With r2SCAN, we obtain for a Zn atom (bonded to 5 O; to 4 O without the defect; 3.49 Å from the defect) at an O vacancy holding one H (charge -1; as H on metal; the missing O was bonded to 1 In and 2 Ga; nearest metals Ga at 1.7 Å, Ga at 1.8 Å, In at 2.5 Å, Ga at 3.4 Å and Zn at 3.4 Å) in InGaZnO4 quenched into the amorphous state at 270 K ps⁻¹ (remark: such values missed their lab check; a learned potential made the glass; metals trap two of the electrons, and in HSE06 such forms are almost never as stable as charge +1; includes a lasting rearrangement of the glass) a ⁶⁷Zn quadrupole coupling C_Q (eQV_zz/h) of 19.8 MHz and a quadrupole asymmetry parameter η of 0.25.